DFT results

Task: estimate the LAK result for Cd2HgSeTe2 (space group C2).
Answer: theoretical band gap 0.9 eV

Task: estimate the PET-OMat-S (machine-learned potential) result for Rh4W (space group I4/m).
Answer: compression modulus 254 GPa

Q: What does hybrid DFT (HSE06) give for HfMo5 (space group P4/mmm)?
A: The ΔE_f is 0.0 eV/atom.

Q: What does DFT (PBEsol) give for Al2PdRu (space group Fm-3m) (in the unit cell of Hf2RuPd) (remark: doubtful)?
A: The Fermi velocity averaged over the Fermi surface is 4.264 10⁵ m/s.

Task: estimate the TM result for LaC3O6H3 (space group R3m).
Answer: ΔE_f -1.5 eV/atom

Q: What does DFT (PBEsol) give for Al6Si5 (space group R-3c) (-1.6% equibiaxial strain in (0001))?
A: The lowest zone-center optical phonon frequency (negative if imaginary) is 54.88 cm^-1.

Task: estimate the LDA (VWN) result for GaMgRu (space group Pmmm) (+2.4% biaxial (100) strain at constant perpendicular cell length).
Answer: theoretical band gap 0.0 eV

Task: estimate the DFT (LDA) result for AlN3ScY (space group P-3m1).
Answer: V/N 11 A^3/atom

Task: estimate the DFT (PBEsol) result for BaBi2O6Zr (space group R-3).
Answer: ΔE_f -2.2 eV/atom

Task: estimate the DFT (r2SCAN) result for CrMn2Ru (space group Fm-3m).
Answer: net magnetization 2.6 μ_B/atom

Task: estimate the DFT (PBEsol) result for CuGeTi (space group P-62m) (in the unit cell of TiPdGe) (remark: doubtful).
Answer: ρ_ph(300 K) in the ab plane 223.4 micro-ohm cm, phonon-limited resistivity along the c axis at 300 K 83.58 micro-ohm cm, dimensionless electron–phonon coupling λ_el-ph 0.524 and electron mean free path at 300 K 1.730 nm

Task: estimate the hybrid DFT (HSE06) result for BInSb2 (space group R3m).
Answer: average DOS within approximately ±0.2 eV of the Fermi level 0.267 states/eV per atom

Q: What does DFT (r2SCAN) give for AlGaIn2P4 (space group R3m)?
A: The ΔE_f is -0.5 eV/atom.

Task: estimate the DFT (PBEsol) result for LaTiAlGe2 (space group I-4m2).
Answer: ΔE_f -0.7 eV/atom

Task: estimate the DFT (PBEsol) result for Cd3HgS2Se2 (space group R3m) (applied [0001]–[11-20] shear of +3.38%).
Answer: lowest zone-center optical phonon frequency (negative if imaginary) 20.71 cm^-1

Task: estimate the DFT (PBEsol) result for BeZn7S5Se3 (space group P3m1).
Answer: harmonic mean of the directional hole effective masses 0.389 m_0, G_H 34.14 GPa, polycrystalline Young's modulus (Hill) 88.88 GPa, elastic stiffness coefficient c11 122.2 GPa and elastic stiffness coefficient c12 55.51 GPa